LDA run on Cd4O2TeSe in I-4, tetragonal (remark: doubtful: it includes the strain energy of another functional's geometry) finished: E_f = -0.73 eV/atom
MACE-MPA-0 (machine-learned potential) run on Co5Ni4Cu2Ag in Cm, monoclinic finished: E_f = 0.14 eV/atom
LDA run on Sn3Si3C4Ge2 in Cm, monoclinic (remark: doubtful: it includes the strain energy of another functional's geometry) finished: E_f = 0.54 eV/atom
GGA-PBEsol run on CaMgRu2O6 in P312, trigonal (remark: not the ground state) finished: E_f = -1.74 eV/atom
GGA-PBEsol run on SrNiGa3 in I4mm, tetragonal finished: E_f = -0.46 eV/atom
HSE run on lithium orthotantalate in I-43m, cubic finished: E_f = -2.58 eV/atom
GGA-PBEsol run on SrCa5V4O14 in Amm2 finished: E_f = -2.86 eV/atom
rMS-RPBEl run on LaCeIr2Ga6 in Amm2, orthorhombic finished: E_f = -0.67 eV/atom